Calculated properties

When Co2In2Ga [Immm] is calculated with r2SCAN + spin-orbit coupling, the magnetic anisotropy constant K is 0.044 MJ/m³ and the MAE is 0.011 meV per magnetic atom.
We ran r²SCAN on Cu3CdTi4O12 [Im-3] (absolute temperature 300 K) and found that its median phonon mean free path for heat conduction is 2.8 nm and its thermal-conductivity-weighted median phonon lifetime is 0.84 ps.
When Sn3W(PO4)6 [R3] (absolute temperature 300 K) is calculated with r²SCAN, the lattice contribution to the thermal conductivity along c within one grain of size 100 nm is 1.1 W/(m K).
When Ba2CaAl [Imm2] is calculated with r²SCAN, the size of the Al NMR quadrupolar coupling C_Q is 4.28 MHz and the highest NQR transition frequency for Al is 1.28 MHz.
When Pd2AuSn2 [P3m1] is calculated with r²SCAN, the V_zz at the Au nucleus is -16.2 ×10²¹ V/m², the EFG asymmetry (Au) is 0.00, the size of the Au NMR quadrupolar coupling C_Q is 214 MHz and the highest NQR transition frequency for Au is 107 MHz.
When mobile electrons in Bi2WO4(TeO3)2 [C2/c] is calculated with HSE06 + spin-orbit coupling, the Seebeck coefficient at room temperature and a carrier concentration of 1e+21 cm⁻³ is -37 μV/K.
We ran r2SCAN with HSE06 band edges on interstitial V in scheelite-type LuVO4 [I41/a] (in the growth that favours it most) and found that its midgap formation energy is -0.01 eV.
When Zr incorporated on the Ce sublattice in ceria (cerium dioxide) [Fm-3m] (growth conditions giving the lowest defect formation energy) is calculated with r2SCAN with HSE06 band edges, the midgap formation energy is 0.61 eV.
We ran r2SCAN+rVV10 with HSE06 band edges on the orthorhombic BaAu2P4(001)/TiO2(110) [P42/mnm] interface and found that its hole barrier from the film into the substrate is 2.76 eV and its electron barrier from the substrate into the film is 0.14 eV.
We ran r²SCAN on the 193Ir Mössbauer spectrum of VRu2Ir [Amm2] and found that its ΔE_Q(Ir) is -0.17 mm/s, its V_zz at the Ir nucleus is -0.99 ×10²¹ V/m² and its EFG asymmetry (Ir) is 0.80.
When Mg2PdAu4 [I4/mmm] is calculated with r²SCAN, the V_zz at the Au nucleus is 24.1 ×10²¹ V/m², the EFG asymmetry (Au) is 0.89, the size of the Au NMR quadrupolar coupling C_Q is 319 MHz and the highest NQR transition frequency for Au is 179 MHz.
When Ca5Sb2P [Pnma] is calculated with r2SCAN+rVV10, the shortest Ca–P distance is 2.87 Å and the shortest Ca–Sb distance is 3.18 Å.
When Er2Au2In [P4/mbm] is calculated with r²SCAN, the energy of the lowest plasmon mode is 11.77 eV.
When copper(I) thiocyanate [Pbca] (at the r2SCAN geometry) is calculated with G0W0 from PBE, the theoretical band gap is 3.99 eV. In the lab, CuSCN (β, R3m) shows an optical gap of 3.6 eV (p-type, absorption edge at 345 nm, diffuse reflectance).
We ran r2SCAN+rVV10 on platinum(IV) sulfate [C2/m] (absolute temperature 300 K) and found that its percent of heat-carrying phonon scattering due to four-phonon processes is 7 and its percentage contribution of tunneling to thermal conductivity is 2.
We ran r2SCAN + spin-orbit coupling on free holes in NiSi64 [P-43m] (remark: The undoped crystal's own electrons and holes change the coefficient by 10 μV/K or more up to 10¹⁸ per cm³ at 600 K and up to 10¹⁹ at 900 K, and the second set's often at heavier doping and lower temperature too. Those values, of which some even have their sign reversed, hang on the gap, and on giving electrons and holes the same relaxation time) and found that its Seebeck coefficient at room temperature and a carrier concentration of 1e+21 cm⁻³ is 6 μV/K.
We ran r²SCAN on the 193Ir Mössbauer spectrum of CaIrVO6 [C2/c] and found that its ΔE_Q(Ir) is -2.03 mm/s, its V_zz at the Ir nucleus is -12.5 ×10²¹ V/m² and its EFG asymmetry (Ir) is 0.58.
We ran r²SCAN on berlinite (AlPO4) [P3121] (at 300 K) and found that its a-axis phonon thermal conductivity κ_ph is 3.9 W/(m K), its lattice thermal conductivity along the b axis is 3.9 W/(m K) and its c-axis phonon thermal conductivity k_ph is 8.1 W/(m K).
We ran r2SCAN + spin-orbit coupling on VCrIrPt [Pmmm] and found that its orbital moment μ_L of Ir for b-axis magnetisation is 0.023 μB.
We ran r²SCAN on the 193Ir nuclear gamma resonance (NGR) spectrum of Mg2IrCu [P4/mmm] and found that its ΔE_Q(Ir) is 1.08 mm/s, its V_zz at the Ir nucleus is 6.99 ×10²¹ V/m² and its EFG asymmetry (Ir) is 0.00.
We ran r²SCAN on the complex formed by Hf incorporated on the Al sublattice and Cl incorporated on the O sublattice in corundum (aluminum oxide) and found that its E(+2/+1) - E_VBM is 5.25 eV.
When LaZnAl3 [I-4m2] is calculated with r²SCAN, the A^U is 0.22.
When potassium silver carbonate [Ibca] (absolute temperature 300 K) is calculated with r²SCAN, the thermal-conductivity-weighted median phonon lifetime is 5.5 ps.
We ran r²SCAN on CaMoN3 [C2/m] (absolute temperature 600 K) and found that its a-axis phonon thermal conductivity κ_ph is 2.4 W/(m K), its lattice thermal conductivity along the b axis is 4.7 W/(m K) and its c-axis phonon thermal conductivity k_ph is 3.3 W/(m K).